Calculated properties

When Al-site In (In_Al) (5-fold site) in Ca₂Au₄AgAl₃ [#21] (1 of 9 replaced) is calculated with DFT-r2SCAN, the substitution energy is 0.5 eV.

We ran DFT (LDA) on Mg-site In (In_Mg) in Mg₂Ga₅ [#139] (1 of 12 replaced) (remark: doubtful: it includes the strain energy of another functional's geometry) and found that its substitution energy is 0.8 eV.

When Ca-site Zr (Zr_Ca) in CaRhGe₃ [#107] (1 of 5 replaced) is calculated with DFT (LDA) (remark: doubtful: it includes the strain energy of another functional's geometry), the substitution energy is 1.0 eV.

We ran DFT-HSE06 on P-site Se (Se_P) (next to 2 Al and 2 In) in In₄Al₂N₃P₃ [#8] (1 of 9 replaced) and found that its substitution energy is -0.7 eV.